First-principles data

| Crystal | System | Functional | Remark | Result |
|---|---|---|---|---|
| amorphous Al2O3 with 7.2×10¹⁴ OH/cm² | reaction O-[C2H5]* + MoCl5 → O-MoCl4* + [C2H5]Cl at a full inhibitor layer of iodoethane (bound by EtI + H* → C2H5* + HI; 4.5 per nm²), less one molecule per cell,, in-plane cell area 1.11 nm², pressure of the gas 10 Pa | transition-state theory on optB88-vdW//r2SCAN+rVV10 | not checked against measurements; one patch of a glass that a learned potential made; the slab has a lower form; with estimated vibrations | log10 of the net rate per site in s⁻¹, ignoring competing reactions (250 °C) -3.9; log10 of the net rate per site in s⁻¹, ignoring competing reactions (400 °C) -3.2; log10 of the net rate per site in s⁻¹, ignoring competing reactions (550 °C) -2.7 |
| Cu (111), bare | reaction [C4H9S]* + Hf(OiPr)4 → OiPr* + [C4H9S]Hf(OiPr)3* (Hf(OiPr)4 = tetraisopropoxohafnium) at a full inhibitor layer of butanethiol (bound by BuSH → C4H9S* + ½ H2; 6.1 per nm²), in-plane cell area 1.48 nm², pressure of the gas 10 Pa | transition-state theory on rev-vdW-DF2//r2SCAN+rVV10 | not checked against measurements; a higher saddle may lie on the way; a product has no bond to the surface, and might desorb; a surface atom is drawn up, over an unknown barrier; an inhibitor lifts off the surface, over an unknown barrier; an unconfirmed saddle; the product can fall back, so it assumes a further step that takes 1 s; the separated products may be too high; with estimated vibrations | log10 of the net rate per site in s⁻¹, ignoring competing reactions (150 °C) -40.3; log10 of the net rate per site in s⁻¹, ignoring competing reactions (250 °C) -35.9; log10 of the net rate per site in s⁻¹, ignoring competing reactions (350 °C) -32.9 |
| amorphous HfO2 with 6.7×10¹⁴ OH/cm² | reaction OH* + FC6H4NH2 → C6H5FN* + H2O, in-plane cell area 1.19 nm², pressure of the gas 10 Pa | transition-state theory on optB88-vdW//r2SCAN+rVV10 | r2SCAN+rVV10 missed its lab check on sticking probabilities; a lower path may exist; one patch of a glass that a learned potential made | log10 of the net rate per site in s⁻¹, ignoring competing reactions (150 °C) -4.4; log10 of the net rate per site in s⁻¹, ignoring competing reactions (250 °C) -1.7; log10 of the net rate per site in s⁻¹, ignoring competing reactions (350 °C) -0.9; log10 of the net rate per site in s⁻¹, ignoring competing reactions (450 °C) -0.4 |
| amorphous Si3N4 with 4.3 NH2 and 4.3 NH per nm² | reaction RuO4 → RuO4* (in which the surface's Si-N bond parts) at a full inhibitor layer of 1,2,4-triazole (bound by triazole + NH2* → C2H2N3* + NH3; 3.4 per nm²), 1.16 nm² cell, gas at 10 Pa | transition-state theory on optB88-vdW//r2SCAN+rVV10 | not checked against measurements; a structure isn't fully relaxed; from a constrained structure, not a true saddle; its edge-sharing tetrahedra may be unusually reactive; one patch of a glass that a learned potential made; the final products' energy is unknown; the slab has a lower form; with estimated vibrations | log10 of the net rate per site in s⁻¹, ignoring competing reactions (150 °C) -33.0; log10 of the net rate per site in s⁻¹, ignoring competing reactions (250 °C) -26.5; log10 of the net rate per site in s⁻¹, ignoring competing reactions (350 °C) -22.1 |
| Ru (0001), bare | reaction C4H9S* + NH3 → BuSH + NH2* at a full inhibitor layer of butanethiol (bound by BuSH → C4H9S* + ½ H2; 5.7 per nm²), in-plane cell area 1.57 nm², pressure of the gas 10 Pa | transition-state theory on r2SCAN+rVV10 | this method missed its lab check on layers' densities and losses; a higher saddle may lie on the way; includes a rearrangement of the surface; the loss may only thin the layer | log10 of the net rate per site in s⁻¹, ignoring competing reactions (150 °C) -13.9; log10 of the net rate per site in s⁻¹, ignoring competing reactions (250 °C) -10.7; log10 of the net rate per site in s⁻¹, ignoring competing reactions (350 °C) -8.8; log10 of the net rate per site in s⁻¹, ignoring competing reactions (450 °C) -7.5 |
| dried amorphous SiO2 with 1.4 × 10¹⁴ free OH/cm² and strained, exposed surface Si | reaction HfCl4 → HfCl3* + Cl* at a full inhibitor layer of butanethiol (bound by BuSH → C4H9S* + H*; 0.7 per nm²), in-plane cell area 1.45 nm², pressure of the gas 10 Pa | transition-state theory on r2SCAN+rVV10 | not checked against measurements; from a constrained structure, not a true saddle; one patch of a glass that a learned potential made; the product can fall back, so it assumes a further step that takes 1 s; the slab has a lower form; with estimated vibrations | log10 of the net rate per site in s⁻¹, ignoring competing reactions (150 °C) 0.5; log10 of the net rate per site in s⁻¹, ignoring competing reactions (250 °C) -2.0; log10 of the net rate per site in s⁻¹, ignoring competing reactions (350 °C) -3.7 |
| W (110), bare | reaction HfCp(NMe2)3 → C11H22HfN3* + H* (by C-H scission; HfCp(NMe2)3 = (cyclopentadienyl)tris(dimethylamido)hafnium) at a full inhibitor layer of acetic acid (bound by AcOH → C2H3O2* + ½ H2; 7.4 per nm²), in-plane cell area 1.48 nm², pressure of the gas 10 Pa | transition-state theory on optB88-vdW//r2SCAN+rVV10 | not checked against measurements; from a constrained structure, not a true saddle; the final products' energy is unknown; the inhibitors move aside, over an unknown barrier; with estimated vibrations | log10 of the net rate per site in s⁻¹, ignoring competing reactions (150 °C) -49.4; log10 of the net rate per site in s⁻¹, ignoring competing reactions (250 °C) -41.3; log10 of the net rate per site in s⁻¹, ignoring competing reactions (350 °C) -35.8 |
| dimerized Si(100)-(2×1) slab bearing one OH per dimer along one side of the row and one H per dimer along the other | reaction Si-H* + aniline → Si-NHPh* + H2, in-plane cell area 1.18 nm², pressure of the gas 10 Pa | transition-state theory on HSE06-D3(BJ)//r2SCAN+rVV10 | r2SCAN+rVV10 missed its lab check on sticking probabilities; with estimated vibrations | log10 of the net rate per site in s⁻¹, ignoring competing reactions (150 °C) -13.0; log10 of the net rate per site in s⁻¹, ignoring competing reactions (250 °C) -10.7; log10 of the net rate per site in s⁻¹, ignoring competing reactions (350 °C) -9.1; log10 of the net rate per site in s⁻¹, ignoring competing reactions (450 °C) -7.9 |